Formula & Symmetry & Method & Enthalpy of formation [eV atom⁻¹] \\
\hline
Li2In2SiS6 & Cc, monoclinic & GGA-PBEsol & -0.89 \\